| Formula | Case | Functional | Remark | Result |
|---|---|---|---|---|
| P diffusion along the Σ5 (001) twist grain boundary in fcc Ir | - | RPBE | the same calculation in r2SCAN missed its lab check | activation enthalpy of diffusion in the [310] direction, including any defect formation enthalpy 1.81 eV; activation enthalpy of diffusion in the [-130] direction, including any defect formation enthalpy 1.80 eV; change in diffusion activation energy from bulk to boundary (direction of lowest activation energy) -0.26 eV; Qgb,min − Q_bulk + E_seg -1.70 eV |
| Al diffusion along the coincidence interface of Ru(0001) with Ti-terminated TiN(111) | periodic interface cell with 16:13 surface cells, 13.9° between the lattices, TiN strain 0.3% × 0.3% | r²SCAN | this method missed its lab check; an idealized interface | activation enthalpy of diffusion in the [2-1-10] direction, including any defect formation enthalpy 3.70 eV; activation enthalpy of diffusion in the [01-10] direction, including any defect formation enthalpy 3.70 eV; change in diffusion activation energy from bulk to boundary (direction of lowest activation energy) -1.05 eV; Qgb,min − Q_bulk + E_seg -1.33 eV |
| Co diffusion along the Σ13 (320)[001] symmetric tilt grain boundary in fcc Cu | - | RPBE | the same calculation in r2SCAN missed its lab check | activation enthalpy of diffusion in the [001] direction, including any defect formation enthalpy 0.64 eV |
| bulk diffusion of Sc in fcc Rh | - | RPBE | the same calculation in r2SCAN missed its lab check | activation energy of diffusion, Ea, with any defect formation energy included 3.25 eV |
| S diffusion along the symmetric tilt grain boundary of hcp Ru with boundary plane (10-11) and tilt axis [1-210] | - | GGA-PBEsol | the same calculation in r2SCAN missed its lab check | activation enthalpy of diffusion in the [1-210] direction, including any defect formation enthalpy 2.41 eV; activation enthalpy of diffusion in the [10-1-2] direction, including any defect formation enthalpy 3.96 eV; change in diffusion activation energy from bulk to boundary (direction of lowest activation energy) -0.82 eV; Qgb,min − Q_bulk + E_seg -1.93 eV |